Simulation summary

compound  symmetry  theory  remark  mean altermagnetic splitting in HSE06 [eV]
La2MnCrO6  P-1  a test of r²SCAN's magnetic order (no splitting calculated)  -  0.000
NaNiF3  Pnma  a study of an altermagnet's splitting in HSE06 (with r²SCAN+U's k-mesh correction)  from a coarse k-mesh  0.005
BaMnSb2  Imm2  a study of an altermagnet's splitting in HSE06 (with r²SCAN+rVV10's k-mesh correction)  from a coarse k-mesh  0.006
Mg3FeO4  C2/m  a test of r²SCAN+U's magnetic order (no splitting calculated)  -  0.000